First-principles data

Formula; Symmetry; Case; Method; Remark; Formation enthalpy [eV]
Si5C3; P-43m; neutral C-on-Si antisite (next to 4 Si), 32-atom cell, Si-rich; WC; doubtful: it includes the strain energy of another functional's geometry; -3.09
In2Ga3AlSb6; P3m1; neutral V_In (site 2 of 2), 36-atom cell, from the pure elements; GGA-PBEsol; doubtful: it includes the strain energy of another functional's geometry; 1.04
AgTaS3; Cmcm; neutral Ag_Ta, 30-atom cell, from the pure elements; GGA-PBE; -; 4.89
α-ThSi2-type SrSi2; -; neutral O_i, 30-atom cell, Sr-rich; r²SCAN+rVV10; doubtful: it includes the strain energy of another functional's geometry; -3.53
Mn3Co2Ni7; P2/m; neutral Ni vacancy (site 4 of 5), 24-atom cell, from the pure elements; r2SCAN meta-GGA; -; 1.96
Sc2Ge2Te5; P-3m1; neutral Ge_Te (next to 6 Ge), 36-atom cell, from the pure elements; PET-OMat-S (machine-learned potential); doubtful: it includes the strain energy of another functional's geometry; 0.60
GeSiN2O; P2_1; neutral Li_i, 30-atom cell, from the pure elements; SevenNet-0 (machine-learned potential); -; -1.15
Si2CGe; P3m1; neutral Ge_C (site 2 of 2), 32-atom cell, from the pure elements; PET-OMAD-S (machine-learned potential); -; 0.58
cubic SrTiO3; -; neutral V_O, 40-atom cell, from the pure elements; MACE-MPA-0+D3(BJ) (machine-learned potential); -; 5.13
CuGa5Se8; P-42m; neutral Cu_Ga (site 2 of 2), 28-atom cell, from the pure elements; GGA-PBEsol; -; 1.32
ordered Ge1.5Si1.5N4; Pm; neutral V_N (site 6 of 8), 28-atom cell, from the pure elements; GGA-PBE; -; 2.93
ThCr2Si2-type BaPd2As2; -; neutral V_As, 25-atom cell, from the pure elements; GGA-PBE; -; 0.86